First-principles data

r2SCAN meta-GGA gives CrInAc2S6 (P21/c, monoclinic) a shortest Cr–S bond length of 2.42 Å, a shortest In–S bond length of 2.58 Å and a shortest Ac–S bond length of 2.98 Å.
r2SCAN+U gives In2MnGeO6 (R3, rhombohedral) an electron occupation of the 4s subshell per germanium atom of 0.6, an occupied Ge 4s band centre relative to the VBM of -8.41 eV, an electron occupation of the 4p subshell per germanium atom of 0.9, an occupied Ge 4p band centre relative to the VBM of -5.34 eV, an electron occupation of the 2p subshell per oxygen atom of 5.0 and an occupied O 2p band centre relative to the VBM of -3.48 eV.
HSE06 hybrid DFT gives KBiF6 (P42/mcm) a calculated band-gap energy of 5.35 eV.
r2SCAN+U predicts that Sr2VF7 (P21/c) has a shortest V–F bond length of 1.97 Å and a shortest Sr–F bond length of 2.43 Å.
r2SCAN+rVV10 shifted to the HSE06 gap gives AcLaNa2Te4 (P2/m, monoclinic) a calculated absorption onset relative to the band gap of 0.65 eV, a direct optical absorption onset E_onset at 10 μm⁻¹ of 2.82 eV, a direct-transition absorption coefficient α(589 nm) of 0.00 per μm and an ideal solar cell efficiency for a 0.5 μm thick absorber with direct absorption only of 6.2 %.
r2SCAN+rVV10 predicts that La3PTe2 (C2/m, monoclinic) has a Drude plasma energy ħΩ_p of 3.23 eV, an rms band velocity at the Fermi level of 5.19 ×10⁵ m/s, a ρλ of 25.3 ×10⁻¹⁶ Ω m², an ωp,min of 2.73 eV, a plasma frequency along the direction where it is highest of 3.46 eV and a product of bulk resistivity and mean free path (ρ0λ) along the optimal axis of 22.3 ×10⁻¹⁶ Ω m².
r2SCAN meta-GGA gives the 119Sn nuclear gamma resonance (NGR) spectrum of Sn4PdRh3Sr2 (P-4m2, tetragonal) an average isomer shift relative to CaSnO3 or SnO2 of 1.75 mm/s.
r2SCAN meta-GGA predicts that Ti6ZrGe4 (R-3m, rhombohedral) has a modulus of the titanium nuclear quadrupole coupling e²Qq/h of 19.4 MHz and a highest nuclear quadrupole resonance frequency of titanium of 4.07 MHz.
r2SCAN meta-GGA predicts that Cs2Am(AsO4)2 (I41/amd) has a saturation magnetization of 0.24 T.
r2SCAN meta-GGA gives La2Rh4Sn3Bi (P-4m2) a Fermi-level DOS projected onto Bi 6p orbitals (per eV per Bi atom) of 0.23.
r2SCAN meta-GGA predicts that Hf2Zn2Al (P4/mbm) has a L* (CIELAB colour) of 78, an a* coordinate in CIELAB color space of 2, a CIE 1976 b* coordinate of -1 and a chroma in the CIE L*a*b* colour space of 2.
r2SCAN meta-GGA predicts that Nb4CP2 (P-62m, hexagonal) has a carbon electric field gradient (Vzz) of 0.38 ×10²¹ V/m² and a η of the EFG at C of 0.83.
r2SCAN meta-GGA gives Rh4B3 (R-3m) a Drude plasma energy ħΩ_p of 4.08 eV, an rms band velocity at the Fermi level of 3.95 ×10⁵ m/s, a ρλ of 13.4 ×10⁻¹⁶ Ω m², an ωp,min of 4.01 eV, a plasma frequency along the direction where it is highest of 4.20 eV and a product of bulk resistivity and mean free path (ρ0λ) along the optimal axis of 12.7 ×10⁻¹⁶ Ω m².
r2SCAN meta-GGA gives Pt3TeO8 (P63mc, hexagonal) a tellurium electric field gradient (Vzz) of -26.5 ×10²¹ V/m² and a η of the EFG at Te of 0.00.
r2SCAN meta-GGA gives Al2AgLiSe4 (I-4, tetragonal) a bulk modulus B of 48 GPa.
r2SCAN meta-GGA gives Al2Zn3Ag8 (C2/m, monoclinic) a shortest Ag–Zn bond length of 2.53 Å, a distance between nearest zinc atoms of 2.58 Å and a shortest Ag–Al bond length of 2.60 Å.
r2SCAN+rVV10 predicts that PbCa2Se3 (Immm, orthorhombic) has an electron occupation of the 6s subshell per lead atom of 1.9, an occupied Pb 6s band centre relative to the VBM of -6.89 eV, an electron occupation of the 6p subshell per lead atom of 1.6, an electron occupation of the 4p subshell per selenium atom of 5.1 and an occupied Se 4p band centre relative to the VBM of -1.97 eV.
r2SCAN meta-GGA predicts that CuPt6Co5 (Cmmm, orthorhombic) has a mean atomic volume of 13.4 Å³ per atom.
r2SCAN+rVV10 gives BiBa2As2 (Immm, orthorhombic) a ΔEf of -1.07 eV per atom.
r2SCAN meta-GGA gives Ga4Au3Sr (P4/mmm, tetragonal) a strontium electric field gradient (Vzz) of 4.94 ×10²¹ V/m², a η of the EFG at Sr of 0.00, a modulus of the strontium nuclear quadrupole coupling e²Qq/h of 36.5 MHz, a highest nuclear quadrupole resonance frequency of strontium of 6.08 MHz, a gallium electric field gradient (Vzz) of -2.27 ×10²¹ V/m² and a η of the EFG at Ga of 0.73.
r2SCAN meta-GGA gives ZnAuHf (P63/mmc, hexagonal) an average atomic basin volume of hafnium from Bader analysis of 14.5 Å^3, an average atomic basin volume of gold from Bader analysis of 23.5 Å^3 and an average atomic basin volume of zinc from Bader analysis of 13.8 Å^3.
r2SCAN meta-GGA predicts that Ta2V3Ge (P63/mmc) has a real part ε1 of the complex permittivity for 633 nm light of -2.9 and an Im(ε) at 633 nm of 28.
r2SCAN meta-GGA predicts that AgPd6Ba2Sb (C2/m, monoclinic) has an electron occupation of the 5p subshell per barium atom of 6.0, a Ba 5p-band center vs. EF (occupied states) of -13.48 eV, an electron occupation of the 4d subshell per palladium atom of 9.5, a Pd 4d-band center vs. EF (occupied states) of -2.52 eV, an electron occupation of the 4d subshell per silver atom of 9.8 and an Ag 4d-band center vs. EF (occupied states) of -4.56 eV.
r2SCAN meta-GGA predicts that PdIrTe3 (Cmc21) has an average atomic basin volume of palladium from Bader analysis of 18.2 Å^3, an average atomic basin volume of iridium from Bader analysis of 20.9 Å^3 and an average atomic basin volume of tellurium from Bader analysis of 26.1 Å^3.
r2SCAN meta-GGA gives Ba2IrN2 (I4/mmm) a modulus of the nitrogen nuclear quadrupole coupling e²Qq/h of 3.27 MHz and a highest nuclear quadrupole resonance frequency of nitrogen of 2.45 MHz.
r2SCAN meta-GGA gives CoIrTe6 (R-3) an electron occupation of the 3d subshell per cobalt atom of 8.0, a Co 3d-band center vs. EF (occupied states) of -1.98 eV, an electron occupation of the 5d subshell per iridium atom of 8.1, an Ir 5d-band center vs. EF (occupied states) of -3.26 eV, an electron occupation of the 5s subshell per tellurium atom of 1.9 and a Te 5s-band center vs. EF (occupied states) of -11.67 eV.
r2SCAN+rVV10 gives Y6CuTe5 (C2/m) a mean atomic volume of 28.4 Å³ per atom.
r2SCAN+U predicts that Mn2MgSr3O7 (Pmm2, orthorhombic) has a calculated band-gap energy of 0.00 eV.
r2SCAN+rVV10 gives Bi3La4N2 (C2/m, monoclinic) a density of states at the Fermi level with spin-orbit coupling of 0.39 per eV per atom.
r2SCAN+U predicts that ReCeBa2O6 (C2/m, monoclinic) has a max. atomic-sphere spin moment ms of 1.24 μB.
r2SCAN meta-GGA predicts that Pt4Ba2GeAs3 (P-4m2, tetragonal) has a mean Bader charge on barium atoms of 1.30 e, a mean Bader charge on platinum atoms of -0.69 e, a mean Bader charge on germanium atoms of 0.33 e and a mean Bader charge on arsenic atoms of -0.05 e.
r2SCAN meta-GGA predicts that NiCaGe (C2/m, monoclinic) has a Fermi-level DOS projected onto Ca 3d orbitals (per eV per Ca atom) of 0.28, a Fermi-level DOS projected onto Ni 3d orbitals (per eV per Ni atom) of 0.49, a Fermi-level DOS projected onto Ge 4s orbitals (per eV per Ge atom) of 0.034 and a Fermi-level DOS projected onto Ge 4p orbitals (per eV per Ge atom) of 0.47.